Simulation summary

r2SCAN meta-GGA gives orthorhombic Th2O3F2 [Cmmm] a density of 8.49 g/cc and a cohesive energy Ec of 7.32 eV/atom.